Calculated properties

DFT (r2SCAN) predicts that a complex of tellurium on a lattice site and selenium on a lattice site in diamond cubic Si [Fd$\bar{3}$m] (net spin 0 μB at charge +2 and 1 μB at charge +1) (remark: such energies were too low in their lab check) has a vertical luminescence energy for conduction-band electron capture, initial defect charge +2 of 0.32 eV, an E$_{abs}$ for electron photoemission to the conduction band from q = +1 (vertical) of 0.38 eV, a vertical photoluminescence energy for hole capture at charge +1 of 0.39 eV and a vertical valence-band-to-defect transition energy, initial charge +2 of 0.46 eV.

DFT (r2SCAN) predicts that the 90 O atoms in amorphous gallium zinc oxide with an atomic Ga:Zn ratio of 1:1 (defect-free, quenched sample 6) (remark: such values missed their lab check; a learned potential made the glass) has a mean absolute C_Q(¹⁷O) (all sites) of 4.32 MHz, a site-averaged magnitude of the ¹⁷O NMR quadrupolar coupling C_Q (66 sites with 3 metal atoms in the first coordination shell) of 4.91 MHz and a site-averaged magnitude of the ¹⁷O NMR quadrupolar coupling C_Q (24 sites with 4 metal atoms in the first coordination shell) of 2.72 MHz.